{"formula": "hydroxylated wurtzite ZnO(10-10) with 3.0 singly coordinated (terminal) OH, 3.0 bridging OH and 3.0 H2O per nm²", "case": "reaction O-H* + SiH(NMe2)3 → O-SiH(NMe2)2* + HNMe2 (first ligand exchange), 1.34 nm² cell", "xc": "HSE06-D3(BJ)//r²SCAN+rVV10", "remark": "not checked against measurements; the by-product is still bonded", "reaction energy from separated reactants to adsorbed products, before desorption [eV]": -0.41, "energy of desorption of the gaseous product [eV]": 0.05}
{"formula": "COOH* on dmpd-precovered Ru(0001) (1.3 dmpd/nm²)", "case": "1.59 nm² cell, dmpd: 2,4-dimethylpentadienyl", "xc": "r²SCAN+rVV10//rev-vdW-DF2", "remark": "the same calculation in rev-vdW-DF2 missed its lab check on clean surfaces", "formation energy (gas-phase references: H2O, CH4, H2) [eV]": 1.03}
{"formula": "amorphous In-Ga mixed oxide with a molar In-to-Ga ratio of 2:1", "case": "In atom (neighbours O at 2.09, 2.14, 2.14, 2.19, 2.30 and 2.49 Å; nearest metal Ga at 3.25 Å; 2.03 Å from the defect) at an O vacancy (charge +2; the missing O was bonded to 2 In and 1 Ga; nearest metals In at 2.0 Å, In at 2.1 Å, Ga at 2.4 Å, In at 2.9 Å and Ga at 3.4 Å)", "xc": "r2SCAN", "remark": "not checked against measurements; a learned potential made the glass; includes a lasting rearrangement of the glass; without the cell's charged background, about 0.2 eV higher per unit of positive charge; with the core hole its sign may differ", "In 1s binding energy shift in the initial-state approximation, relative to the In mean in the pristine film [eV]": 0.11, "initial-state In 1s core-level binding energy shift relative to the same atom in the defect-free structure [eV]": 0.62}
{"formula": "cation–anion codoped Pca2₁ ZrO2 (Y on 6.25% of cation sites, Cl on 3.12% of anion sites)", "case": "stress-free, one quasi-random Zr30Y2O62Cl2 cell, uniform polarization reversal through the tetragonal structure", "xc": "LDA", "remark": "the same calculation in r2SCAN+rVV10 missed its lab check; real films switch at far lower fields", "Ec (intrinsic, max. path slope, forward) [MV/cm]": 12.3, "backward intrinsic coercive field (maximum-slope estimate from the switching path) [MV/cm]": 9.7}
{"formula": "the reaction chd* → cyclo[CH2CHCHCHCHCH]* + H* on Mo(110) precovered with 3.6 N(CH3)2 per nm²", "case": "1.12 nm² cell, chd: 1,3-cyclohexadiene", "xc": "harmonic transition-state theory on rev-vdW-DF2", "remark": "this method missed its lab check on clean surfaces' barriers; the layer rearranges into a higher form than its reference, and a lower one may exist; any barrier to entering the layer is left out; may be too fast, as any rise to the separated fragments isn't counted", "log₁₀ of the reaction probability per gas-surface collision at 300 °C, without blocking by the layer": 0.0}
{"formula": "solid Sc(thd)3", "case": "molecular crystal, space group C2/c, 4 formula units per primitive cell, an ordered model of a disordered crystal", "xc": "rev-vdW-DF2", "calculated density [g/cm³]": 1.075, "unit cell dimension along the unique axis [angstrom]": 17.334, "lowest optical phonon frequency at Γ [cm⁻¹]": 18}
{"formula": "Si2H6* + F* → SiH3SiH2* + HF* on Si/Ti-terminated C54-type TiSi2(131) (a < b < c setting)", "xc": "rev-vdW-DF2", "remark": "this method missed its lab check", "ETS − EIS, with the reactants adsorbed separately as the initial state [eV]": 2.10}
{"formula": "gaseous MoH5", "case": "name: molybdenum pentahydride", "xc": "binary-encounter-Bethe (BEB) theory on G0W0 levels//ωB97X-D3(BJ)", "remark": "not checked against measurements", "total EI cross section (10 eV) [Å²]": 0.0604, "total EI cross section (12 eV) [Å²]": 0.408, "total EI cross section (15 eV) [Å²]": 1.92, "total EI cross section (20 eV) [Å²]": 4.16, "total EI cross section (30 eV) [Å²]": 6.67, "total EI cross section (50 eV) [Å²]": 8.19}
{"formula": "(001) facet of monoclinic-phase HfO2, fluorinated to 7.6 bridging F per nm²", "case": "Hf atom (bonded to 3 N and 5 C, and to O and F of the surface) of intact adsorbed HfCp(NMe2)3, coverage 0.95 per nm²", "xc": "r²SCAN ΔSCF on r²SCAN+rVV10 geometries", "remark": "not checked against measurements; one of several forms of this termination; the surface is metastable, as it has a lower form; less sure for a transition metal in a compound", "Hf 4f7/2 binding energy shift with respect to Hf coordinated by 3 N and 5 C in gas-phase CpHf(NMe2)3 [eV]": 1.61, "initial-state part of the Hf 4f7/2 shift (relative to Hf bonded to 3 N and 5 C in gaseous HfCp(NMe2)3) [eV]": 2.63, "final-state (screening) part of the Hf 4f7/2 shift (relative to Hf bonded to 3 N and 5 C in gaseous HfCp(NMe2)3) [eV]": -1.02}
{"formula": "non-crystalline In–Ga–Zn oxide with [In]:[Ga]:[Zn] = 3:2:1", "case": "In atom (bonded to 6 O; 3.26 Å from the defect) at an O vacancy with two H 2.1 and 4.1 Å away (charge +2; as one H on metal and a hydroxyl; the missing O was bonded to 1 In and 2 Ga; the metals nearest to the vacant site are Ga at 2.4 Å, In at 2.5 Å, Ga at 2.6 Å, In at 3.2 Å and In at 3.3 Å)", "xc": "r2SCAN", "remark": "such values missed their lab check, which had only other elements; a learned potential made the glass", "nuclear quadrupole interaction constant C_Q(¹¹⁵In) [MHz]": 152, "EFG tensor asymmetry": 0.88}
{"formula": "amorphous In-Ga mixed oxide with a molar In-to-Ga ratio of 3:1", "case": "O atom (neighbours Ga at 1.82 Å (which has 4 O), Ga at 1.84 Å (5 O), In at 2.14 Å (6 O)), defect-free, quenched sample 7", "xc": "LAK ΔSCF on r²SCAN geometries", "remark": "not checked against measurements; a learned potential made the glass", "O 1s BE shift vs. mean O BE of the defect-free film [eV]": 0.00}
{"formula": "reaction CoCp(CO)2(g) + 9/2 chd(g) → Co(s) + 9/2 C6H6(g) + 5/2 C2H4(g) + 2 CO(g) + 2 H2(g)", "case": "chd: 1,3-cyclohexadiene", "xc": "optB88-vdW//rev-vdW-DF2", "remark": "this method missed its lab check, putting depositions too far uphill", "reaction energy (electronic) [eV]": 0.47, "reaction free energy at 200 °C with each gas at 1 bar [eV]": -3.69, "reaction free energy at 300 °C with each gas at 1 bar [eV]": -4.43, "reaction free energy at 400 °C with each gas at 1 bar [eV]": -5.16}
{"formula": "Ti2AlC", "sg": "P63/mmc", "case": "W on the Ti site", "xc": "RPBE on r²SCAN geometries", "remark": "not checked against measurements", "solution energy of W relative to bulk W and bulk Ti [eV]": 0.65}
{"formula": "hexagonal germanium dioxide", "case": "complex formed by a missing O atom and F on the O site, charge -1, atom: Ge with 3 O at 1.78 to 1.79 Å and 1 Ge at 2.48 Å, 1.5 Å from the defect", "xc": "r²SCAN ΔSCF", "remark": "such values missed their lab check", "binding-energy shift of the Ge 2p photoemission peak from its position in the defect-free material [eV]": -1.18, "Ge 2p initial-state CLS vs. defect-free bulk [eV]": -0.71, "final-state relaxation contribution to the Ge 2p BE shift from the perfect-lattice value [eV]": -0.47}
{"formula": "Ru-site P in amorphous Ru50Ti50", "case": "mean over sites", "xc": "r2SCAN", "remark": "this method missed its lab check; a learned potential made the glass; sites were chosen for an easy hop of the host's atom", "Ea(vacancy hop) − Ea(Ru self-hop), from barrier difference minus vacancy binding [eV]": -0.36}
{"formula": "amorphous WO3", "case": "reaction W-O + H2 → W-H + H-O of one molecule with one W-O bond, at one 1.7 Å bond picked for a low product, with the attacked W bonded to 4 O, and the leaving O to 1 W, with the molecule beside it, before it reacts", "xc": "r²SCAN+rVV10", "remark": "a learned potential made the glass; its cells are open ones, with large voids", "separation between the W under attack and the departing O [angstrom]": 1.70, "interatomic distance from the attacked W center to the attacking H of the reacting molecule [angstrom]": 2.64, "distance between the attacking H of the molecule and the transferred H [angstrom]": 0.75, "O(leaving)–H(transferred) distance [angstrom]": 2.67}